SrGa2Te2Se2 in Cccm, (010) surface by r2SCAN+rVV10 => surface formation energy 0.4 J m-2